Computed values

## CsIn2NbTe4 (space group I-42m)
PBEsol+DMFT results
largest lasting moment of a d shell in the paramagnet: 0.004 μB
largest instantaneous moment of a d shell: 1.738 μB

## Mo2AlC (space group P63/mmc), on the lattice of Ta2AlC
PBEsol+DMFT results
largest lasting moment of a d shell in the paramagnet: 0.133 μB
largest instantaneous moment of a d shell: 1.758 μB
mass enhancement of the quasiparticles: 1.115

## Co2LaGe2 (space group I4/mmm)
PBEsol+DMFT results
largest lasting moment of a d shell in the paramagnet: 0.285 μB
largest instantaneous moment of a d shell: 1.441 μB
mass enhancement of the quasiparticles: 1.419

## TiMoSi (space group Ima2)
PBEsol+DMFT results
largest lasting moment of a d shell in the paramagnet: 0.115 μB
largest instantaneous moment of a d shell: 1.764 μB
mass enhancement of the quasiparticles: 1.139